{"compound": "a-SiO2 surface, F surface density 4.1 nm⁻²", "system": "etch step (*O)3SiF + Cl(g) → (*O)2SiClF + *O• (Cl• breaking the Si-O back bond, from the Si side), at a site where one Si atom starts bonded to F at 1.56, O at 1.61, O at 1.62, O at 1.63 Å, 1.45 nm² cell", "method": "transition-state theory on r2SCAN+rVV10", "remark": "this method missed its lab check on barriers; one patch of a glass that a learned potential made; one site of one small amorphous model; semilocal DFT tends to lower or remove radicals' barriers; the surface is metastable, as it has a lower form; without the halogen atom's spin-orbit coupling", "log10 of the gas-surface reaction rate per open site in s⁻¹ at 1 Torr and 25 °C, gas phase as the initial state": -9.3, "log10 of the gas-surface reaction rate per open site in s⁻¹ at 1 Torr and 250 °C, gas phase as the initial state": -3.7, "log10 of the gas-surface reaction rate per open site in s⁻¹ at 1 Torr and 600 °C, gas phase as the initial state": -0.6}